DFT results

r²SCAN gives PbBr$_{2}$O$_{4}$ (Fddd, #70) an ion-clamped dielectric constant of 4.79, a lowest zone-center optical phonon frequency of -43 cm-1 and a maximum phonon frequency ω$_{max}$ at Γ (with NAC) of 713 cm-1. GGA-PBEsol predicts that NaLi$_{3}$(BF$_{4}$)$_{4}$ (P2/m, #10) has an ion-clamped dielectric constant of 1.83, a lowest zone-center optical phonon frequency of -29 cm-1 and a maximum phonon frequency ω$_{max}$ at Γ (with NAC) of 1178 cm-1. r²SCAN predicts that Na3Sb(AsF6)2F6 (R-3) has an ion-clamped dielectric constant of 1.87, a lowest zone-center optical phonon frequency of 46 cm-1 and a maximum phonon frequency ω$_{max}$ at Γ (with NAC) of 743 cm-1. r²SCAN gives PbBi$_{2}$O$_{3}$(TeO$_{3}$) (Cmc2$_{1}$, #36) an ion-clamped dielectric constant of 5.74, a lowest zone-center optical phonon frequency of 32 cm-1, a maximum phonon frequency ω$_{max}$ at Γ (with NAC) of 704 cm-1 and an average frequency of the IR-active modes of 75 cm-1. r²SCAN gives sodium protactinium oxide (NaPa$_{3}$O$_{8}$) (I4/mmm, #139) an ion-clamped dielectric constant of 5.37. r²SCAN predicts that strontium thiocyanate (C2/c, #15) has an ion-clamped dielectric constant of 3.25, a lowest zone-center optical phonon frequency of 71 cm-1 and a maximum phonon frequency ω$_{max}$ at Γ (with NAC) of 2144 cm-1. r²SCAN predicts that Cd$_{3}$Te$_{3}$O$_{8}$Cl$_{2}$ (P2$_{1}$2$_{1}$2, #18) has an ion-clamped dielectric constant of 4.46. HSE06 gives mercury tantalum fluoride (Hg$_{3}$Ta$_{2}$F$_{12}$) (C2/m, #12) an ion-clamped dielectric constant of 2.22, a lowest zone-center optical phonon frequency of 16 cm-1 and a maximum phonon frequency ω$_{max}$ at Γ (with NAC) of 703 cm-1.